Computed values

crystal; symmetry; case; theory; remark; result
Mo2WO9; Cmmm, No. 65; -; DFT (r2SCAN); -; bulk modulus 182 GPa
luzonite-type InGa3P4; P-43m; -; DFT (LDA); doubtful: it includes the strain energy of another functional's geometry; energy of mixing from GaP and InP in the F-43m structure 21.14 meV/atom
PbCdTe2; Pmn21; (100) surface, 4.6 Å film; DFT (PBE); -; surface energy 0.1 J/m2
hcp iridium (10-10); -; 14.3 Å thin film; MEAM (force field); -; surface energy 2.9 J/m2